DFT results

Nb1 Si2 Zr1 in P-6m2, external pressure of 5 GPa by GGA-PBEsol → density of states within about 0.2 eV of the Fermi level 0.472 states/eV per atom, mean Fermi velocity 5.462 10⁵ m/s
Na2 Pt1 S2 in Immm by r²SCAN → formation energy -1.03 eV/atom